Simulation summary

- K2TcBr5Cl in I4mm: r2SCAN+rVV10 minimum Tc–Cl interatomic distance 2.36 angstrom, minimum Tc–Br interatomic distance 2.50 angstrom, minimum K–Br interatomic distance 3.60 angstrom